{"compound": "(010)-oriented orthorhombic SnO surface", "space_group": "P212121", "system": "13.6 Å slab", "measured": "SnO (P4/nmm): ionisation energy 4.65 eV (film, p-type, measured in air, photoelectron spectroscopy in air)", "method": "EV93", "ionization potential [eV]": 4.32}
{"compound": "Sc5GeS5", "system": "(100) film, about 11 Å thick (on the ordered crystal's own axes)", "method": "r2SCAN meta-GGA", "work function [eV]": 3.62}
{"compound": "hexagonal CuKTe", "space_group": "P63/mmc", "method": "r2SCAN+SOC", "formation energy [eV/atom]": -0.70}
{"compound": "orthorhombic Al2MgO4", "space_group": "Cmcm", "system": "tin at the magnesium position (Sn_Mg), 1 out of 6", "method": "HSE06 hybrid DFT", "calculated widest gap near the Fermi level [eV]": 3.579, "calculated gap between filled and empty levels [eV]": 3.579}
{"compound": "orthorhombic Pb4SrSe5", "space_group": "Immm", "method": "HSE06 hybrid DFT", "volume [Å³/atom]": 29.7}
{"compound": "tetragonal In4PtMg", "space_group": "I4/mcm", "system": "nickel at the platinum position (Ni_Pt), 1 out of 4", "method": "SCAN+rVV10", "remark": "doubtful: it includes the strain energy of another functional's geometry", "substitution energy [eV]": 1.63}
{"compound": "tetragonal Pd6FeMg", "space_group": "P4/mmm", "system": "cadmium at the magnesium position (Cd_Mg), 1 out of 4", "method": "DFT (PBEsol)", "density of states within about 0.4 eV of the Fermi level [states/eV per atom]": 0.860, "spin polarisation near the Fermi level [%]": -12.94, "net spin moment of the cell [μB]": 16.64, "largest spin moment on one atom [μB]": 3.251}
{"compound": "triclinic MoW3S3Te5", "space_group": "P1", "method": "HLE17", "calculated widest gap near the Fermi level [eV]": 0.566, "calculated gap between filled and empty levels [eV]": 0.566}
{"compound": "tetragonal Pt2Rh4Sc2B", "space_group": "I4/mmm", "method": "DFT (PBEsol)", "density of states within about 0.2 eV of the Fermi level [states/eV per atom]": 0.705, "shear modulus (Hill average) [GPa]": 99.93, "Young's modulus (Hill average) [GPa]": 260.9, "elastic constant C11 [GPa]": 370.9, "elastic constant C12 [GPa]": 132.3, "elastic constant C13 [GPa]": 164.7}
{"compound": "Ca2YAgSe4", "space_group": "P2/m", "method": "HSE06 hybrid DFT", "calculated widest gap near the Fermi level [eV]": 1.681, "calculated gap between filled and empty levels [eV]": 1.681}
{"compound": "orthorhombic ordered Sn1.5Si1.5N4", "space_group": "Imm2", "method": "HSE06 hybrid DFT", "calculated band gap [eV]": 2.87}
{"compound": "trigonal Ni2Cu2Ca3As4", "space_group": "P-3m1", "system": "titanium at the calcium position (Ti_Ca) (next to 6 As and 6 Cu), 1 out of 9", "method": "BEEF-vdW", "density of states within about 0.4 eV of the Fermi level [states/eV per atom]": 0.469, "spin polarisation near the Fermi level [%]": 18.35, "net spin moment of the cell [μB]": 1.313, "largest spin moment on one atom [μB]": 1.130}
{"compound": "(110)-oriented triclinic CrSr2BaF8 surface", "space_group": "P-1", "system": "7.1 Å slab", "method": "HSE06 hybrid DFT", "ionization potential [eV]": 6.15}
{"compound": "monoclinic Mo8W3", "space_group": "C2/m", "method": "DFT-LDA", "density of states within about 0.4 eV of the Fermi level [states/eV per atom]": 0.619}
{"compound": "Sn4BiTe5", "space_group": "I4/m", "system": "(110) surface, 21.1 Å film", "method": "r2SCAN+SOC", "work function [eV]": 3.99}
{"compound": "monoclinic Hf4S3Se4Te", "space_group": "Pm", "system": "neutral sulfur vacancy (V_S) (site 2 of 3), simulation box of 24 atoms", "method": "rVV10", "remark": "doubtful: the moment doesn't fit the electron count, so bands are partly filled on this k-mesh", "net spin moment of the cell [μB]": 1.507, "largest spin moment on one atom [μB]": 0.177}
{"compound": "(010)-oriented orthorhombic Al2In3As4Sb surface", "space_group": "Imm2", "system": "8.5 Å slab", "method": "r2SCAN meta-GGA", "calculated smallest direct gap [eV]": 1.092}
{"compound": "CsMgTlCl6", "space_group": "P312", "system": "S substituting for Cl, 1 in 18", "method": "DFT (PBEsol)", "net spin moment of the cell [μB]": 1, "largest spin moment on one atom [μB]": 0.671}
{"compound": "W3MoS5Te3", "space_group": "P3m1", "method": "HISS", "calculated gap between filled and empty levels [eV]": 0.042}
{"compound": "delafossite PdCoO2", "space_group": "R-3m", "system": "Ru substituting for Co, 1 in 7", "method": "DFT-LDA", "density of states within about 0.4 eV of the Fermi level [states/eV per atom]": 0.610, "spin polarisation near the Fermi level [%]": -4.12, "net spin moment of the cell [μB]": 0.381, "largest spin moment on one atom [μB]": 0.303}
{"compound": "rhombohedral Zn2PdMg4", "space_group": "R-3m", "system": "lead at the magnesium position (Pb_Mg) (7-fold site), 1 out of 16", "method": "r2SCAN meta-GGA", "density of states within about 0.4 eV of the Fermi level [states/eV per atom]": 0.317}
{"compound": "tetragonal HfSc3Mg2", "space_group": "P4/mmm", "system": "indium at the magnesium position (In_Mg), 1 out of 8", "method": "DFT-LDA", "density of states within about 0.4 eV of the Fermi level [states/eV per atom]": 1.135}
{"compound": "(10-10)-oriented hexagonal Ag3Pt2Sc3 surface", "space_group": "P-62m", "system": "6.3 Å slab", "method": "SevenNet-l3i5 (machine-learned potential)", "surface energy [J/m2]": 1.39}
{"compound": "(110)-oriented tetragonal Ni4Co surface", "space_group": "I4/m", "system": "11.6 Å slab", "method": "HSE06 hybrid DFT", "magnetic moment [μB/atom]": 1.09}